Simulation summary

At the LDA level, MgB₂Br₈ in P3̄m1, #164 shows an electron effective mass m* of 0.59 m_0. According to rSCAN, a sheet of Sc2Se2Te has an electron effective mass m* of 0.66 m_0. At the r²SCAN level, MgZnGe₂O₆ in R3, #146 shows an electron effective mass m* of 0.30 m_0. According to GGA-PBE, Ca₄SbB₃O₁₀ in Cm, #8 has an electron effective mass m* of 0.90 m_0.